First-principles data

## hydroxylated (1$\bar{1}$02) surface of α-Al$_2$O$_3$ with OH coverages of 4.1 nm⁻² (terminal) and 4.1 nm⁻² (bridging), Cl atom (in ClH2Si; bonded to Si) of reacted SiH2Cl2 (split into ClH2Si (on O) and Cl (on Al)), surface concentration Γ = 0.82 nm⁻²
HSE06 ΔSCF on r²SCAN+rVV10 geometries results
remark: its lab check passed, but had no case like this; other products may be lower
core-level Cl 2p3/2 binding energy (from the vacuum level of the adsorbate-free surface, calibrated to one measured line): 205.96 eV